Simulation summary

Formula	Space group	Method	Result
Mg2SeTe	P4/mmm	PBEsol	conduction-band effective mass 0.24 m0
Al2TeSe4	I4/m	PET-OMAD-S (machine-learned potential)	E_form -0.59 eV/atom